Calculated properties

Sr₆Ga₅N (#167); DFT (LDA); near-Fermi-level density of states (DOS, window half-width ≈ 0.4 eV) 0.435 states/eV per atom
TiNbWAl9 (Cm); DFT-HSE06; near-Fermi-level density of states (DOS, window half-width ≈ 0.4 eV) 0.139 states/eV per atom
RuIr₃Si₂ (#26), Pt atom occupying an Ir lattice site (Pt_Ir) (next to 6 Ir, 2 Ru and 5 Si), 1 in 12; r²SCAN+rVV10; near-Fermi-level density of states (DOS, window half-width ≈ 0.4 eV) 0.456 states/eV per atom
TiMo₇ (#166), neutral missing Ti atom (v_Ti), 32-atom cell; r²SCAN+SOC; near-Fermi-level density of states (DOS, window half-width ≈ 0.4 eV) 0.631 states/eV per atom